First-principles data

| formula | space group | case | theory | result |
|---|---|---|---|---|
| Cu2CdSiSe3S | Cm | - | DFT-r2SCAN | total magnetic moment per atom 0.0 Bohr magnetons per atom |
| Be$_{2}$CuGaSe$_{4}$ | I$\bar{4}$2m, No. 121 | (102) facet | DFT-r2SCAN | γ$_{surf}$ 0.5 J/m² |